- non-crystalline Al2O3 with 7.2 surface OH groups per square nanometer, reaction O-H* + Mo(PhEt)2 → O-Mo(PhEt)(PhEt·H)* (Mo(PhEt)2 = bis(ethylbenzene)molybdenum), 2.22 nm² surface unit cell: rev-vdW-DF2//r2SCAN+rVV10 (remark: r2SCAN+rVV10 missed its lab check on barriers; a lower path may exist; one patch of a glass that a learned potential made; other bonds change too; the slab has a lower form) activation energy E_a referenced to the adsorbed state 1.42 eV, E_TS − E(separated reactants) 0.46 eV
- SiO2(0001) (α-quartz, 9.7 geminal SiOH/nm²), etch step (*O)2Si(OH)2 + HCOOH(g) → (*O)Si(OCHO)(OH)2 + *OH (HCOOH breaking the Si-O back bond), 1.44 nm² supercell: HSE06-D3(BJ)//r2SCAN+rVV10 with a ωB97M-V cluster correction (remark: r2SCAN+rVV10 missed its lab check on barriers) forward barrier from the adsorbed state 2.22 eV, relative TS energy (separated reactants = 0) 1.65 eV, E_a (reverse) 0.45 eV